Simulation summary

With PBEsol + Landauer transport, we obtain for O at the Σ7 (111) twist grain boundary in fcc Cu (interstitial, 0.86 solute atoms per nm²) (remark: the same calculation in r2SCAN missed its lab check on pure metals' clean boundaries; the solute changed the boundary's structure; may not be converged) a specific resistance added to the clean boundary's of 0.074 fΩ m², a specific resistance of 0.180 fΩ m², a mean electron reflection probability of 16.7 % and a Landauer conductance per area of 0.9281 ×10¹⁵ S/m².

With PBEsol + Landauer transport, we obtain for Si at the Σ9 (114)[1-10] symmetric tilt grain boundary in bcc Mo (substituting for Mo, 4.75 solute atoms per nm²) (remark: the same calculation in r2SCAN missed its lab check on pure metals' clean boundaries) a specific resistance added to the clean boundary's of 0.412 fΩ m², a specific resistance of 1.25 fΩ m², a mean electron reflection probability of 61.4 % and a Landauer conductance per area of 0.4899 ×10¹⁵ S/m².

Calculations on Sn in the Σ = 5 (310) symmetric tilt boundary of fcc Rh, tilt axis [001] (substituting for Rh, 1.09 solute atoms per nm²) with r2SCAN + Landauer transport (remark: this method missed its lab check on pure metals' clean boundaries; may not be converged) yield a specific resistance added to the clean boundary's of 0.005 fΩ m², a specific resistance of 0.529 fΩ m², a mean electron reflection probability of 55.6 % and a Landauer conductance per area of 1.050 ×10¹⁵ S/m².

Calculations on interstitial H at the Σ11 (113)[1-10] symmetric tilt grain boundary in fluorite CoSi2 (2.13 solute atoms per nm²) with PBEsol + Landauer transport (remark: the same calculation in r2SCAN missed its lab check on pure metals' clean boundaries) yield a specific resistance added to the clean boundary's of 0.42 fΩ m², a specific resistance of 2.27 fΩ m², a mean electron reflection probability of 64.8 % and a Landauer conductance per area of 0.2852 ×10¹⁵ S/m².